Computed values

LAK on r2SCAN geometries gives an H atom (neighbours Ga at 1.62 Å (which has 3 O), Zn at 1.72 Å (3 O); nearest O at 2.67 and 2.68 Å) at an O vacancy holding one H (charge -1; as H on metal; the missing O was bonded to 1 In, 1 Ga and 2 Zn; nearest metals Ga at 1.9 Å, Zn at 2.0 Å, In at 2.2 Å, Zn at 2.7 Å and Ga at 3.5 Å) in reduced-density amorphous InGaZnO4 (ρ = 5.53 g cm⁻³) (remark: such values missed their lab check, which had only other elements; a learned potential made the glass; it may ionize in a larger cell; metals trap two of the electrons, and in HSE06 such forms are almost never as stable as charge +1) a C_Q (e²qQ/h) of ²H of 0.087 MHz and a η (EFG) of 0.21.